DFT results

ScMg2Ir2 (I4/mmm) was studied in r²SCAN, where its shear modulus equals 63 GPa and its Young's modulus equals 157 GPa.